Simulation summary

Formula, Case, Functional, Remark, Result
formation of Zn(C2H5)* and C2H5* from Zn(C2H5)2* on the (0001) facet of Ru already carrying 4.9 C2H5* per nm², surface cell area 1.02 nm², RPBE//rev-vdW-DF2, "the layer has a lower arrangement that the search missed; the search may have missed a lower arrangement of the layer; no saddle, as the path falls straight to the products", energy of the proposed path's top relative to the gas-phase reactant 1.12 eV
reaction Ti(N(CH3)2)2Cl2* → Ti(N(CH3)2)Cl2* + N(CH3)2* on Al-terminated Al3Ti(110) precovered with 17.1 Al per nm², surface cell area 1.4 nm², optB88-vdW//rev-vdW-DF2, the same calculation in rev-vdW-DF2 missed its lab check on clean surfaces' barriers; no saddle was found on the path, "energy of the proposed path's top relative to the gas-phase reactant -0.71 eV; energy of the proposed path's top less that on the clean surface, both relative to the gas 0.87 eV"
BH3* → BH2* + H* step on an Ir(111) slab with 2.5 Me-amd per nm² already adsorbed, "1.61 nm² cell, Me-amd: N,N'-dimethylacetamidinate", r2SCAN+rVV10//rev-vdW-DF2, the same calculation in rev-vdW-DF2 missed its lab check on clean surfaces' barriers; any barrier to entering the layer is left out; no saddle was found on the path; further bonds break past the saddle, energy of the proposed path's top relative to the gas-phase reactant -2.99 eV
reaction Al(C2H5)3* → Al(C2H5)2* + C2H5* on Al-terminated RuAl(100) precovered with 2.5 (EtCp) per nm², surface cell area 1.61 nm², optB88-vdW//rev-vdW-DF2, "the same calculation in rev-vdW-DF2 missed its lab check on clean surfaces' barriers; the barrier may be far too high, as the path may not begin at the reactant's lowest pose; the layer rearranges into a higher form than its reference, and a lower one may exist; the search may have missed a lower arrangement of the layer; any barrier to entering the layer is left out; no saddle, and the path may rise further", energy of the proposed path's top relative to the gas-phase reactant -0.06 eV